| Formula | Symmetry | Case | Functional | Remark | Result |
|---|---|---|---|---|---|
| SiC | F-43m | Ti substituting for Si at the C core of a 90° Shockley partial, Burgers vector 1/6⟨112⟩, line along ⟨110⟩, glide plane (111), core structure: glide set, with the double-period reconstruction, one defect per 12.3 Å of line | r²SCAN | - | shortest interatomic distance from Ti in the bulk crystal (charge state 0) 2.00 Å; q_Löwdin(Ti), bulk, defect charge 0 1.16 e; bulk defect relaxation volume (q = 0) 5.3 Å3 |
| one additional Ti atom in an amorphous SiOₓ network with x = 1.5 | - | defect charge +1, energetically preferred site of each cell, arithmetic mean over cells | r²SCAN | this method missed its lab check; the glass is a bond-switching model; charge or spin leaves the guest in some cells | d$_{min}$(Ti–X), X = any neighbouring atom 1.95 Å |
| AlN | P6$_{3}$mc | Ti replacing Al at a screw-type threading dislocation with a c-type Burgers vector, screw dislocation, b = [0001], line parallel to b, lowest-energy core configuration found, 1 defect per 10.0 Å of dislocation length | r²SCAN | - | shortest interatomic distance from Ti in the bulk crystal (charge state +1) 1.91 Å; q_Löwdin(Ti), bulk, defect charge +1 1.33 e |